SrO2 [Immm], (010) surface, 10.9 Å film | r²SCAN | surface energy 0.89 J/m²
CsB3H3 [#225], silicon on the boron site, sublattice concentration 1/24 | HSE06 | calculated widest gap near the Fermi level 4.266 eV | net spin moment of the cell 1 μB | largest spin moment on one atom 0.083 μB
H4MnPO5F [#2], neutral oxygen vacancy defect (site 2 of 5), 24 atoms per supercell | LDA+U | calculated widest gap near the Fermi level 3.545 eV | calculated gap between filled and empty levels 3.545 eV
Sc5Ag4Si [P4/mmm] | vdW-DF3-opt2 | density of states within about 0.4 eV of the Fermi level 1.034 states/eV per atom
CdZn4Se4Te [Imm2], (010) surface, 8.2 Å film | PBEsol | surface energy 0.36 J/m²
InAsS3, nanosheet | SCAN | ionization potential 6.10 eV
Sc5TiIn6 [#71] | HSE06 | calculated band gap 0.00 eV
LaAuBi2 [#129], silver on the gold site, sublattice concentration 1/8 | BEEF-vdW (remark: doubtful: it includes the strain energy of another functional's geometry) | substitution energy 0.25 eV
Pt2CuIn4 [#166], silver on the platinum site, sublattice concentration 1/8 | r2SCAN+SOC | density of states within about 0.4 eV of the Fermi level 0.416 states/eV per atom
hafnium dodecaboride (HfB12) [#225], carbon on the boron site, 2.08% C substitution | r2SCAN+SOC | density of states within about 0.4 eV of the Fermi level 0.091 states/eV per atom
Co5Si3 [#193], neutral cobalt vacancy defect (15-fold site), 32 atoms per supercell | AM05 | density of states within about 0.4 eV of the Fermi level 0.959 states/eV per atom | spin polarisation near the Fermi level -32.29 % | net spin moment of the cell 8.335 μB | largest spin moment on one atom 0.719 μB
ZrWN2 [#187], hydrogen on the nitrogen site (next to 2 W and 3 Zr), sublattice concentration 1/16 | optB88-vdW (remark: doubtful: it includes the strain energy of another functional's geometry) | substitution energy 1.81 eV
Sn2BiSb3Te8 [Cm] | rVV10 | calculated gap between filled and empty levels 0.161 eV
ordered GeS0.5Se0.5, neutral germanium-on-selenium antisite defect in a sheet, vs. pure elements, 32 atoms/cell | LDA (remark: doubtful: it includes the strain energy of another functional's geometry) | defect formation energy 2.34 eV
Ca5AuSi2 [#69], sodium on the calcium site (site 2 of 3), sublattice concentration 1/20 | SevenNet-l3i5 (machine-learned potential) | substitution energy 0.73 eV
ordered ZrIn0.5Al0.5(110) slab [#47], slab thickness = 7.5 Å | HSE06 | calculated band gap 0.00 eV